Calculated properties

Compound, Case, Theory, Remark, Result
cyclo[CCCHCH(O)CHCH]* → cyclo[CCCHCCH(O)CH]* + H* on Ir(100), -, optB88-vdW//rev-vdW-DF2, the same calculation in rev-vdW-DF2 missed its lab check, activation barrier from the adsorbed reactant 1.50 eV
the reaction AlH(CH3)2* → Al(CH3)2* + H* on Al-terminated NiAl(100), -, r²SCAN+rVV10//rev-vdW-DF2, the same calculation in rev-vdW-DF2 missed its lab check, activation barrier from the adsorbed reactant 0.52 eV; energy of the transition state relative to the gas-phase reactant -1.92 eV
"SiH3CH3* splitting into CH3* and SiH3* on the (111) facet of C54-TiSi2, Si-terminated, with 17.6 Ti per nm² preadsorbed", periodic surface cell of 1.36 square nanometres, r²SCAN+rVV10//rev-vdW-DF2, "the same calculation in rev-vdW-DF2 missed its lab check on clean surfaces' barriers; the program warned about an electronic state; an adsorbed state may be short-lived; it may split as it lands; the barrier may be far too high, as the path may not begin at the reactant's lowest pose; the path may rise further; only an estimate, as no saddle converged; further bonds break past the saddle", activation barrier from the adsorbed reactant 1.81 eV
CCHCHCHC* dissociation to CCHCHCC* + H* on the RuAl(110) surface exposing both Al and Ru, -, r²SCAN+rVV10//rev-vdW-DF2, the same calculation in rev-vdW-DF2 missed its lab check; the slab's lower magnetic state isn't used, activation barrier from the adsorbed reactant 1.18 eV
the reaction (CH3)2NNH2* → CH3N(CH3)NH* + H* on Pt(111), -, optB88-vdW//rev-vdW-DF2, the same calculation in rev-vdW-DF2 missed its lab check, activation barrier from the adsorbed reactant 0.92 eV; energy of the transition state relative to the gas-phase reactant -0.84 eV
reaction Ni(iPr-dad)2* → Ni(CH3CH(CH3)NCHCHNC(CH3)CH3)(iPr-dad)* + H* on Ni/Si-terminated NiSi(111) precovered with 2.6 H per nm², "1.54 nm² cell, iPr-dad: 1,4-diisopropyl-1,4-diazabutadiene", RPBE//rev-vdW-DF2, "the reactant is unbound in this method, so this means little", activation barrier from the adsorbed reactant 0.56 eV
reaction Mo(CH2CHCH2)Cp(CO)2* → Mo(CH2CHCH2)Cp(CO)* + CO* on Mo(110) precovered with 9.1 CO per nm², periodic surface cell of 1.75 square nanometres, rev-vdW-DF2, this method missed its lab check on clean surfaces' barriers, "activation barrier from the adsorbed reactant 1.53 eV; energy of the transition state less that on the clean surface, both relative to the gas 3.34 eV"
reaction HI* → H* + I* on Al/Cu-terminated η2-CuAl(001) (axes b < c < a), -, RPBE//rev-vdW-DF2, the saddle is mainly another motion than the bond's breaking, activation barrier from the adsorbed reactant 0.05 eV; energy of the transition state relative to the gas-phase reactant 0.07 eV
the reaction Rh(MeCp)(chd)* → Rh(MeCp)* + chd* on Rh(111) precovered with 1.3 (MeCp) per nm², "1.57 nm² cell, chd: 1,3-cyclohexadiene", r²SCAN+rVV10//rev-vdW-DF2, "the same calculation in rev-vdW-DF2 missed its lab check on clean surfaces' barriers; the barrier may be too high, as the path starts above the reactants' lowest state; the energy of spin polarization is rev-vdW-DF2's; the saddle is mainly another motion than the bond's breaking; the slab's lower magnetic state isn't used", activation barrier from the adsorbed reactant 1.39 eV; energy of the transition state relative to the gas-phase reactant 0.06 eV
the reaction SiH3N(CH3)2* → SiH2N(CH3)2* + H* on Si-terminated Mo3Si(110) precovered with 7.4 Br per nm², 1.35 nm² cell, RPBE//rev-vdW-DF2, "getting through the layer probably has a higher barrier; the reactant is unbound in this method, so this means little", activation barrier from the adsorbed reactant 2.29 eV
SiH3Cl* → SiH3* + Cl* on Si-terminated tetragonal MoSi2(112) with 8.1 Cl/nm² preadsorbed, periodic surface cell of 1.24 square nanometres, rev-vdW-DF2, this method missed its lab check on clean surfaces' barriers; the surface itself rearranges; the layer has a lower arrangement that the search missed; may include a further rebuilding of the surface, activation barrier from the adsorbed reactant 2.41 eV
the reaction Ni(CH2CHCH2)(Cp)* → Ni(cyclo[CCHCHCHCH])(CH2CHCH2)* + H* on Ni-terminated δ-Ni2Si(100) (axes b < a < c) precovered with 2.9 N(CH3)2 per nm², 1.05 nm² cell, RPBE//rev-vdW-DF2, "the layer rearranges into a higher form than its reference, and a lower one may exist; an adsorbate's ring lies on the surface, and has nearly left its metal; the reactant is unbound in this method, so this means little", activation barrier from the adsorbed reactant 0.45 eV